Computed values

amorphous HfO2 with 6.7 OH per nm², N atom (bonded to 2 C) of intact adsorbed 1,2,4-triazole, coverage 0.84 per nm² / r²SCAN+rVV10 (remark: one small patch, and a learned potential made the glass) / shortest bond length N-C: 1.33 Å / longest bond length N-C: 1.35 Å / height above the adsorbate-free surface's top heavy atom: -0.4 Å